First-principles data

According to r2SCAN+U+rVV10, TlMnSnBr5 (C2/c) has a formation energy per atom of -0.95 eV/atom.